Simulation summary

When the gas-phase dissociative ionization e⁻ + Hf(OMe)4(py) → Hf(OMe)4 + pyridine⁺ + 2 e⁻ (py: pyridine) is calculated with r2SCAN-D4//ωB97X-D3(BJ) (remark: not checked against measurements), the thermochemical onset at 0 K is 9.49 eV.
When dissociative ionization of gas-phase ZrF4(OH2) by electron impact to give ZrF3(OH2)⁺ + F + 2e⁻ is calculated with CCSD(T)//ωB97X-D3(BJ) (remark: not checked against measurements), the thermochemical onset at 0 K is 13.05 eV.
We ran r2SCAN-D4//ωB97X-D3(BJ) on the gas-phase dissociative electron attachment e⁻ + V(NtBu)Br3 → VBr3⁻ + NtBu (remark: not checked against measurements; the double hybrid and the other functionals disagree) and found that its thermochemical onset at 0 K is 1.40 eV.
We ran PBE0-D3(BJ)//ωB97X-D3(BJ) on the gas-phase dissociative electron attachment e⁻ + WOCl4(thf) → WCl4(thf)⁻ + O (thf: tetrahydrofuran) (remark: not checked against measurements) and found that its thermochemical onset at 0 K is 3.98 eV.
When the gas-phase ion-pair formation e⁻ + GeMe3(NSi2H6) → GeMe3⁺ + NSi2H6⁻ + e⁻ is calculated with CCSD(T)//ωB97X-D3(BJ) (remark: not checked against measurements), the thermochemical onset at 0 K is 7.61 eV.
We ran B2GP-PLYP-D3(BJ)//ωB97X-D3(BJ) on the gas-phase dissociative electron attachment e⁻ + BMe2(CH2SiMe3) → BMe2⁻ + CH2SiMe3 (remark: not checked against measurements) and found that its thermochemical onset at 0 K is 4.47 eV.
We ran B2GP-PLYP-D3(BJ)//ωB97X-D3(BJ) on the gas-phase dissociative ionization e⁻ + NbF4(OiPr) → NbF3(OiPr) + F⁺ + 2 e⁻ (remark: not checked against measurements) and found that its thermochemical onset at 0 K is 22.81 eV.
When NiPr2⁻ formation from LaCl2(NiPr2) by gas-phase DEA with loss of neutral LaCl2 is calculated with ωB97M-V//ωB97X-D3(BJ) (remark: not checked against measurements), the thermochemical onset at 0 K is 3.15 eV.
We ran B2GP-PLYP-D3(BJ)//ωB97X-D3(BJ) on the gas-phase dissociative ionization e⁻ + LaH(tBu)2 → La(tBu)2⁺ + H + 2 e⁻ (remark: not checked against measurements) and found that its thermochemical onset at 0 K is 7.31 eV.
When the gas-phase dissociative ionization e⁻ + YCl3(PMe3) → YCl3⁺ + PMe3 + 2 e⁻ is calculated with B2GP-PLYP-D3(BJ)//ωB97X-D3(BJ) (remark: not checked against measurements), the thermochemical onset at 0 K is 12.22 eV.
When the gas-phase ion-pair formation e⁻ + PMe2(NiPr2) → PMe(NiPr2)⁺ + CH3⁻ + e⁻ is calculated with B2GP-PLYP-D3(BJ)//ωB97X-D3(BJ) (remark: not checked against measurements), the thermochemical onset at 0 K is 8.79 eV.
We ran CCSD(T)//ωB97X-D3(BJ) on the gas-phase dissociative electron attachment e⁻ + RuCpEt → RuEt + Cp⁻ (remark: not checked against measurements; some of this molecule's thresholds have a large triples correction; a species has a lower, rearranged form) and found that its thermochemical onset at 0 K is 2.79 eV.